[r2SCAN+rVV10] La6RuIr2Cl3 (space group C2/m): avg. Im ε_inter for λ from 800 to 2500 nm = 13
[r2SCAN] SrLa2Rh2 (space group C2/m, monoclinic): avg. Im ε_inter for λ from 800 to 2500 nm = 25
[r2SCAN] ErMgSn (space group I4/mmm): avg. Im ε_inter for λ from 800 to 2500 nm = 23
[r2SCAN] MgAu3Zn3 (space group R-3): avg. Im ε_inter for λ from 800 to 2500 nm = 42
[r2SCAN] Sr2MgReO6 (space group I4/m): avg. Im ε_inter for λ from 800 to 2500 nm = 0.28
[r2SCAN] Pd4Au4Bi (space group I4/mmm, tetragonal): avg. Im ε_inter for λ from 800 to 2500 nm = 51
[r2SCAN] Au8InSi2 (space group C2/m, monoclinic): avg. Im ε_inter for λ from 800 to 2500 nm = 55
[r2SCAN+rVV10] Ba2PtAs3 (space group Fmmm): avg. Im ε_inter for λ from 800 to 2500 nm = 13
[r2SCAN] Mg2RhIr (space group Cm, monoclinic): avg. Im ε_inter for λ from 800 to 2500 nm = 24
[r2SCAN] TiZnSn (space group Cmmm, orthorhombic): avg. Im ε_inter for λ from 800 to 2500 nm = 29
[r2SCAN] ErAu4 (space group I4/m, tetragonal): avg. Im ε_inter for λ from 800 to 2500 nm = 24
[r2SCAN] Y3Mg3CuGe2 (space group P-62m, hexagonal): avg. Im ε_inter for λ from 800 to 2500 nm = 22